First-principles data

* NH2- and NH-covered beta-phase Si3N4(0001) (6.0 and 6.0 per nm², respectively), C atom (in C4H10Ga; bonded to 3 H and C; one of 2 alike) of the adsorbed product of the step N-H* + GaEt3 → N-GaEt2* + C2H6, coverage 0.67 per nm²: HSE06 ΔSCF on r2SCAN+rVV10 geometries (remark: its lab check passed, but had no case like this; the product may have lower forms) C 1s BE (vs. E_vac of the adsorbate-free surface, one-point calibration to experiment) 288.65 eV
* amorphous Al2O3 surface with OH at an areal density of 7.2 nm⁻², C atom (bonded to 3 H and C; one of 3 alike) of intact adsorbed tBuNH2, coverage 0.90 per nm²: HSE06 ΔSCF on r2SCAN+rVV10 geometries (remark: one small patch, and a learned potential made the glass; the surface is metastable, as it has a lower form) C 1s BE (vs. E_vac of the adsorbate-free surface, one-point calibration to experiment) 290.62 eV